First-principles data

formula & space group & system & functional & remark & result \\
\hline
Zn$_2$As$_2$O$_7$ & C2/c, monoclinic & O interstitial (O$_{i}$), at the chemical potential limit most favorable to the defect & r²SCAN with HSE06 band edges & further charges may be stable & formation energy with Fermi level at valence band top (charge +2) 0.09 eV; formation energy with Fermi level at valence band top (charge +1) 1.23 eV; formation energy with Fermi level at valence band top (charge 0) 3.10 eV; formation energy with Fermi level at valence band top (charge -1) 4.88 eV; formation energy with Fermi level at valence band top (charge -2) 7.05 eV \\
Sr$_3$SbBO$_3$ & P6$_3$/mmc, hexagonal & vacant O site (VO), at the chemical potential limit most favorable to the defect & r²SCAN with HSE06 band edges & - & formation energy with Fermi level in mid gap 1.43 eV \\
KNbS$_2$ & P6$_3$/mmc, hexagonal & Br-on-S substitution (BrS) & r²SCAN with HSE06 band edges & - & zero phonon line (hole capture at charge 0) 0.85 eV; relaxation energy (hole capture at charge 0) 0.22 eV; mean phonon energy (hole capture at charge 0) 24 meV; lower bound on the Huang Rhys factor (hole capture at charge 0) 9.0; classical barrier to nonradiative capture (hole capture at charge 0) 0.45 eV; emission peak if radiative (hole capture at charge 0) 0.63 eV \\
KAuS$_5$ & Ibam, orthorhombic & As-on-S substitution (AsS), 16k site at (0.21, 0.18, 0.11) & HSE06 hybrid DFT & - & transition level above valence band (+1/0) 0.66 eV; transition level below conduction band (+1/0) 1.96 eV; transition level above valence band (0/-1) 1.72 eV; transition level below conduction band (0/-1) 0.90 eV \\
CaMg(AsO$_4$)F & C2/c, monoclinic & vacant F site (VF) & DD-RSH-CAM & - & transition level above valence band (+1/-1) 6.08 eV; transition level below conduction band (+1/-1) 2.76 eV \\
Sr2AlNbO6 & Fm-3m & Ti on Nb's site & r²SCAN with HSE06 band edges & - & unpaired electrons (charge +1) 0.00; unpaired electrons (charge 0) 1; unpaired electrons (charge -1) 0.00 \\
Ce2NiB10 & Pbam & (201) surface, ending in 2 B over B & r2SCAN meta-GGA & - & tensile surface stress averaged over directions 1.4 N/m \\
(10-11)-oriented ZnMoN$_2$ surface & P6$_3$mc, hexagonal & outermost layer N, subsurface N and ZnN and, on the other side, outermost layer N, subsurface Mo & r2SCAN meta-GGA & - & mean surface energy 2.52 J/m²; mean tensile surface stress averaged over directions 2.0 N/m \\